First-principles data

## ScSbSeTe2 (space group No. 11)
LDA results
lowest optical-branch frequency at the BZ center (negative for an imaginary mode): 44.92 1/cm

## lead titanium zirconium oxide Pb2TiZrO6 (space group No. 25)
MACE-MPA-0 (machine-learned potential) results
remark: doubtful: it relaxed to a cell whose proportions differ from the given one's by over 8%
lowest optical-branch frequency at the BZ center (negative for an imaginary mode): 37.41 1/cm

## lead bismuth tin oxide PbBi2SnO6 (space group No. 155)
MACE-MPA-0 (machine-learned potential) results
lowest optical-branch frequency at the BZ center (negative for an imaginary mode): -115.6 1/cm

## lead niobium oxide PbNbO3 (space group No. 221)
PBE results
lowest optical-branch frequency at the BZ center (negative for an imaginary mode): 35.33 1/cm

## niobium telluride NbTe4 (space group No. 124)
PBEsol results
lowest optical-branch frequency at the BZ center (negative for an imaginary mode): 37.01 1/cm

## HfZrNb2O8 (space group I-4)
SevenNet-0 (machine-learned potential) results
lowest optical-branch frequency at the BZ center (negative for an imaginary mode): 33.42 1/cm

## antifluorite Li2O, +2% biaxial strain in the (111) plane, other dimensions held
LAK results
remark: doubtful
lowest optical-branch frequency at the BZ center (negative for an imaginary mode): 344.5 1/cm

## intermetallic RuIrGa2 (space group No. 123)
PET-OMat-S (machine-learned potential) results
lowest optical-branch frequency at the BZ center (negative for an imaginary mode): 81.16 1/cm